* amorphous Ga-Zn-O with Ga:Zn = 5:1, Zn atom (with a share of the trapped electrons; neighbours O at 2.02, 2.02 and 2.03 Å; nearest metal Ga at 2.43 Å; 2.66 Å from the defect) at interstitial H (charge -1; as a hydroxyl; nearest metals Ga at 2.3 Å, Ga at 2.4 Å, Ga at 2.6 Å, Zn at 2.7 Å and Ga at 3.1 Å): r2SCAN ΔSCF (remark: not checked against measurements; a learned potential made the glass; metals trap two of the electrons; without the cell's charged background, about 0.2 eV higher per unit of positive charge) Zn 2p core-level shift (CLS) from the mean Zn binding energy in the pristine film -0.32 eV
* amorphous In-Ga-Zn-O (In:Ga:Zn = 1:3:6), Zn atom (neighbours O at 1.90, 2.17 and 2.17 Å; H at 1.57 Å; nearest metal Zn at 2.82 Å; 1.57 Å from the defect) at interstitial H (charge -1; as H on metal; nearest metals Zn at 1.6 Å, Zn at 1.8 Å, Ga at 2.5 Å, Zn at 3.1 Å and In at 3.2 Å): r2SCAN ΔSCF (remark: not checked against measurements; a learned potential made the glass; usually not the lowest form at this charge; without the cell's charged background, about 0.2 eV higher per unit of positive charge) Zn 2p core-level shift (CLS) from the mean Zn binding energy in the pristine film 0.26 eV
* amorphous Al2O3/amorphous InGaZn4O7 heterostructure, Zn atom (bonded to 1 N at 1.88 Å and 2 O at 1.96 to 2.11 Å; bonded to the added N; 2.8 Å into the amorphous InGaZn4O7 from the interface) at an O vacancy with added N (charge -1; 2.1 Å into the amorphous InGaZn4O7 from the interface) in a stack: HSE06 ΔSCF (remark: atoms' shifts narrowly missed their lab check; one small model of the interface) ΔE_B(Zn 2p) relative to the same atom in the defect-free system -0.90 eV
* amorphous In-Ga-Zn oxide (In:Ga:Zn = 1:1:2), Zn atom (neighbours O at 1.89, 1.96, 2.00 and 2.11 Å; nearest metal Zn at 3.19 Å; 2.59 Å from the defect) at interstitial H (charge +1; as a hydroxyl; nearest metals Zn at 2.4 Å, Zn at 2.6 Å, Ga at 2.6 Å, In at 2.8 Å and Ga at 2.8 Å): HSE06 ΔSCF on r2SCAN geometries (remark: not checked against measurements; a learned potential made the glass; without the cell's charged background, about 0.2 eV higher per unit of positive charge) Zn 2p core-level shift (CLS) from the mean Zn binding energy in the pristine film 0.09 eV
* amorphous Ga-Zn oxide (Ga:Zn = 1:5), Zn atom (with a share of the trapped electrons; neighbours O at 1.95, 2.10 and 2.12 Å; nearest metal Zn at 2.51 Å; 2.79 Å from the defect) at interstitial H (charge -1; as a hydroxyl; nearest metals Zn at 2.4 Å, Zn at 2.4 Å, Zn at 2.5 Å, Ga at 2.6 Å and Zn at 2.8 Å): LAK ΔSCF on r2SCAN geometries (remark: not checked against measurements; a learned potential made the glass; metals trap two of the electrons, and in HSE06 such forms are almost never as stable as charge +1; without the cell's charged background, about 0.2 eV higher per unit of positive charge) Zn 2p core-level shift (CLS) from the mean Zn binding energy in the pristine film -0.01 eV
* amorphous In-Zn-O with In:Zn = 1:1, metal with a share of the trapped electrons at an O vacancy (charge 0): HSE06 ΔSCF on r2SCAN geometries (remark: not checked against measurements; a learned potential made the glass; some sites may ionize in a larger cell; some sites include a lasting rearrangement of the glass) average Zn 2p chemical shift at 10 zinc sites from the mean zinc binding energy in the defect-free film 0.16 eV, ΔE_B(Zn 2p) relative to the Zn average in the defect-free film (minimum of 10 Zn sites) -0.21 eV, Zn 2p core-level shift (CLS) from the mean Zn 2p BE of the defect-free film, maximum across the 10 sites that are Zn 0.50 eV, Zn 2p ΔBE spread (1σ over the 10 selected sites that are Zn) 0.23 eV
* zinc-blende ZnS (space group F-43m), Na on Zn's site, charge -1, atom: Zn with 4 S at 2.28 to 2.35 Å, 3.8 Å from the defect: r2SCAN ΔSCF (remark: such values missed their lab check, which had only other elements) ΔBE(Zn 2p) vs. defect-free bulk -0.46 eV, Zn 2p initial-state CLS vs. defect-free bulk -0.45 eV, core-hole screening component of the zinc 2p XPS chemical shift vs. the defect-free crystal -0.01 eV
* amorphous In-Zn-O with In:Zn = 1:3, Zn atom (with a share of the trapped electrons; neighbours O at 1.94 and 2.10 Å; H at 1.89 Å; nearest metal Zn at 2.47 Å; 1.53 Å from the defect) at an O vacancy holding one H (charge -1; as H on metal; the missing O was bonded to 1 In and 3 Zn; nearest metals Zn at 1.5 Å, Zn at 1.9 Å, In at 2.2 Å, Zn at 2.7 Å and Zn at 2.9 Å): LAK ΔSCF on r2SCAN geometries (remark: not checked against measurements; a learned potential made the glass; it may ionize in a larger cell; metals trap two of the electrons, and in HSE06 such forms are almost never as stable as charge +1; without the cell's charged background, about 0.2 eV higher per unit of positive charge) Zn 2p core-level shift (CLS) from the mean Zn binding energy in the pristine film 0.19 eV
* amorphous In-Ga-Zn-O (In:Ga:Zn = 2:1:3), Zn atom (neighbours O at 1.94, 1.97, 2.10, 2.20 and 2.30 Å; nearest metal Zn at 2.48 Å), defect-free, melt-quenched sample 4: r2SCAN ΔSCF (remark: not checked against measurements; a learned potential made the glass) Zn 2p core-level shift (CLS) from the mean Zn binding energy in the pristine film -0.30 eV
* amorphous In-Ga-Zn-O (In:Ga:Zn = 2:2:1), metal atom (of those within 4 Å) whose 1s level changes most at interstitial H (charge +1): HSE06 ΔSCF on r2SCAN geometries (remark: not checked against measurements; a learned potential made the glass; without the cell's charged background, about 0.2 eV higher per unit of positive charge; some sites include a lasting rearrangement of the glass) Zn 2p core-level shift (CLS) from the mean Zn 2p BE of the defect-free film, maximum across the 11 sites that are Zn 0.72 eV
* amorphous In-Ga-Zn oxide (In:Ga:Zn = 3:1:1), Zn atom (neighbours O at 1.94, 1.95 and 1.99 Å; H at 1.70 Å; nearest metal In at 3.04 Å; 1.7 Å from the defect) at an O vacancy holding one H (charge -1; as H on metal; the missing O was bonded to 2 In and 2 Zn; nearest metals Zn at 1.8 Å, Zn at 1.9 Å, In at 2.1 Å, In at 2.6 Å and Zn at 3.7 Å): HSE06 ΔSCF on r2SCAN geometries (remark: not checked against measurements; a learned potential made the glass; it may ionize in a larger cell; metals trap two of the electrons, and in HSE06 such forms are almost never as stable as charge +1; without the cell's charged background, about 0.2 eV higher per unit of positive charge) Zn 2p core-level shift (CLS) from the mean Zn binding energy in the pristine film 0.12 eV
* amorphous In-Ga-Zn oxide (In:Ga:Zn = 2:3:1), Zn atom (with a share of the trapped electrons; neighbours O at 1.96 and 2.02 Å; H at 1.84 Å; nearest metal Ga at 2.46 Å; 1.58 Å from the defect) at an O vacancy holding one H (charge -1; as H on metal; the missing O was bonded to 1 In, 2 Ga and 1 Zn; nearest metals Zn at 1.6 Å, Ga at 2.0 Å, Ga at 2.1 Å, In at 2.5 Å and Ga at 2.9 Å): r2SCAN ΔSCF (remark: not checked against measurements; a learned potential made the glass; it may ionize in a larger cell; metals trap two of the electrons, and in HSE06 such forms are almost never as stable as charge +1; without the cell's charged background, about 0.2 eV higher per unit of positive charge) Zn 2p core-level shift (CLS) from the mean Zn binding energy in the pristine film 0.25 eV
* amorphous Ga-Zn-O with Ga:Zn = 2:1, Zn atom (neighbours O at 1.95, 1.97, 2.06 and 2.12 Å; nearest metal Ga at 2.84 Å; 3.94 Å from the defect) at an O vacancy (charge +2; the missing O was bonded to 3 Ga; nearest metals Ga at 2.5 Å, Ga at 3.3 Å, Zn at 3.3 Å, Zn at 3.4 Å and Ga at 3.5 Å): HSE06 ΔSCF on r2SCAN geometries (remark: not checked against measurements; a learned potential made the glass; includes a lasting rearrangement of the glass; without the cell's charged background, about 0.2 eV higher per unit of positive charge) Zn 2p core-level shift (CLS) from the mean Zn binding energy in the pristine film 0.62 eV
* amorphous Ga-Zn-O with Ga:Zn = 1:2, Zn atom (neighbours O at 1.90, 1.95, 2.01 and 2.11 Å; nearest metal Zn at 3.18 Å; 3.47 Å from the defect) at interstitial H (charge +1; as a hydroxyl; nearest metals Ga at 2.5 Å, Zn at 2.5 Å, Zn at 2.8 Å, Ga at 3.0 Å and Zn at 3.3 Å): HSE06 ΔSCF on r2SCAN geometries (remark: not checked against measurements; a learned potential made the glass; includes a lasting rearrangement of the glass; without the cell's charged background, about 0.2 eV higher per unit of positive charge) Zn 2p core-level shift (CLS) from the mean Zn binding energy in the pristine film -0.16 eV
* amorphous In-Ga-Zn oxide (In:Ga:Zn = 1:3:2), Zn atom (neighbours O at 1.90, 1.95, 2.00 and 2.03 Å; nearest metal Zn at 2.88 Å; 3.94 Å from the defect) at interstitial H (charge +1; as a hydroxyl; nearest metals Zn at 2.3 Å, Ga at 2.3 Å, Zn at 2.8 Å, Ga at 2.9 Å and Ga at 3.0 Å): LAK ΔSCF on r2SCAN geometries (remark: not checked against measurements; a learned potential made the glass; includes a lasting rearrangement of the glass; without the cell's charged background, about 0.2 eV higher per unit of positive charge) Zn 2p core-level shift (CLS) from the mean Zn binding energy in the pristine film 0.30 eV
* amorphous HfO2/amorphous In3GaZn2O8 heterostructure, Zn atom (bonded to 3 O at 1.89 to 2.01 Å and 1 N at 1.96 Å; bonded to the added N; 1.4 Å into the amorphous In3GaZn2O8 from the interface) at an O vacancy with added NH (charge 0; 0.1 Å into the amorphous In3GaZn2O8 from the interface) in a stack: r2SCAN ΔSCF on HSE06 geometries (remark: atoms' shifts narrowly missed their lab check; one small model of the interface; a lower structure may be missing) ΔE_B(Zn 2p) relative to the same atom in the defect-free system -0.19 eV
* amorphous In-Ga-Zn-O (In:Ga:Zn = 1:1:4), Zn atom (with a share of the trapped electrons; neighbours O at 2.01, 2.05 and 2.08 Å; nearest metal Zn at 2.44 Å; 4.5 Å from the defect) at interstitial H (charge -1; as a hydroxyl; nearest metals Zn at 2.3 Å, Zn at 2.5 Å, Zn at 2.5 Å, Zn at 2.6 Å and Zn at 2.9 Å): r2SCAN ΔSCF (remark: not checked against measurements; a learned potential made the glass; metals trap two of the electrons, and in HSE06 such forms are almost never as stable as charge +1; includes a lasting rearrangement of the glass; without the cell's charged background, about 0.2 eV higher per unit of positive charge) Zn 2p core-level shift (CLS) from the mean Zn binding energy in the pristine film 0.10 eV
* amorphous In-Ga-Zn oxide (In:Ga:Zn = 10:1:1), Zn atom (neighbours O at 1.81, 1.88 and 1.98 Å; nearest metal In at 2.94 Å; 2.48 Å from the defect) at an O vacancy (charge +2; the missing O was bonded to 2 In and 1 Zn; nearest metals In at 2.4 Å, Zn at 2.5 Å, In at 2.6 Å, In at 3.3 Å and In at 3.6 Å): r2SCAN ΔSCF (remark: not checked against measurements; a learned potential made the glass; the structure isn't a minimum in HSE06; includes a lasting rearrangement of the glass; without the cell's charged background, about 0.2 eV higher per unit of positive charge) Zn 2p core-level shift (CLS) from the mean Zn binding energy in the pristine film 0.59 eV
* amorphous Al2O3/amorphous InGaZnO4 heterostructure, Zn atom (bonded to 4 O at 1.95 to 2.17 Å and 1 F at 2.11 Å; bonded to the added F; 4.0 Å into the amorphous InGaZnO4 from the interface) at Sn on Ga's site with added F (charge 0; 2.8 Å into the amorphous InGaZnO4 from the interface) in a stack: r2SCAN ΔSCF on HSE06 geometries (remark: atoms' shifts narrowly missed their lab check; one small model of the interface; includes a wider rearrangement of the stack) Zn 2p binding energy shift relative to the average inside the defect-free amorphous InGaZnO4 -0.32 eV
* amorphous In-Zn-O with In:Zn = 2:1, Zn atom (neighbours O at 1.94, 1.94, 1.97 and 1.99 Å; nearest metal Zn at 2.94 Å; 3.94 Å from the defect) at an O vacancy (charge +2; the missing O was bonded to 4 In; nearest metals In at 2.4 Å, In at 2.4 Å, In at 2.7 Å, In at 2.9 Å and Zn at 3.6 Å): HSE06 ΔSCF on r2SCAN geometries (remark: not checked against measurements; a learned potential made the glass; without the cell's charged background, about 0.2 eV higher per unit of positive charge) Zn 2p core-level shift (CLS) from the mean Zn binding energy in the pristine film 0.11 eV
* zinc-blende ZnSe (space group #216), V_Se-Li_Zn associate, charge +1, atom: Zn with 3 Se at 2.37 to 2.38 Å, 3.1 Å from the defect: PBEsol ΔSCF on r2SCAN geometries (remark: such values missed their lab check, which had only other elements) ΔBE(Zn 2p) vs. defect-free bulk 0.87 eV
* low-density amorphous InGaZnO4 (5.53 g/cm³), nearest metal to an H on metal at an O vacancy holding one H (charge -1; with two electrons trapped on metals): HSE06 ΔSCF on r2SCAN geometries (remark: not checked against measurements; a learned potential made the glass; without the cell's charged background, about 0.2 eV higher per unit of positive charge; most sites may ionize in a larger cell; some sites include a lasting rearrangement of the glass; most sites are probably less stable than at charge +1) average Zn 2p chemical shift at 8 zinc sites from the mean zinc binding energy in the defect-free film 0.14 eV, ΔE_B(Zn 2p) relative to the Zn average in the defect-free film (minimum of 8 Zn sites) -0.31 eV, Zn 2p core-level shift (CLS) from the mean Zn 2p BE of the defect-free film, maximum across the 8 sites that are Zn 0.45 eV
* amorphous In-Ga-Zn oxide (In:Ga:Zn = 2:1:2), Zn atom (neighbours O at 1.89, 2.04 and 2.08 Å; H at 1.64 Å; nearest metal In at 2.79 Å; 1.64 Å from the defect) at interstitial H (charge -1; as H on metal; nearest metals Zn at 1.6 Å, In at 2.1 Å, In at 2.6 Å, In at 3.0 Å and In at 3.4 Å): LAK ΔSCF on r2SCAN geometries (remark: not checked against measurements; a learned potential made the glass; usually not the lowest form at this charge; without the cell's charged background, about 0.2 eV higher per unit of positive charge) Zn 2p core-level shift (CLS) from the mean Zn binding energy in the pristine film -0.04 eV
* amorphous In-Zn-O with In:Zn = 5:1, Zn atom (neighbours O at 2.01, 2.02, 2.03, 2.11 and 2.35 Å; nearest metal In at 2.84 Å), defect-free, melt-quenched sample 4: HSE06 ΔSCF on r2SCAN geometries (remark: not checked against measurements; a learned potential made the glass) Zn 2p core-level shift (CLS) from the mean Zn binding energy in the pristine film 0.30 eV